DFT results

Q: What does r²SCAN+rVV10 give for Rb3NdTm2Te6 (C2/m)?
A: The distance to the next valence band is 0.00 eV.

Task: estimate the r²SCAN result for Rb3SrCd2F9 (P-3m1).
Answer: distance to the next valence band 0.00 eV

Q: What does r²SCAN+rVV10 give for CsRbBi (R3m, rhombohedral)?
A: The distance to the next valence band is 0.00 eV.

Q: What does r²SCAN give for RaAg$_{2}$O$_{4}$ (I4$_{1}$/a, tetragonal)?
A: The distance to the next valence band is 0.00 eV.

Task: estimate the r²SCAN+rVV10 result for BaCuSbSe$_{3}$ (Pbam, orthorhombic).
Answer: distance to the next valence band 0.00 eV

Task: estimate the r²SCAN result for NaSeO$_{2}$Cl (P2$_{1}$/m, monoclinic).
Answer: distance to the next valence band 0.02 eV

Q: What does r²SCAN give for Ge$_{3}$Si (P-4m2, tetragonal)?
A: The distance to the next valence band is 0.00 eV.

Task: estimate the r²SCAN+rVV10 result for Rb$_{3}$Ge$_{2}$Br$_{7}$ (P2$_{1}$/c, monoclinic).
Answer: distance to the next valence band 0.00 eV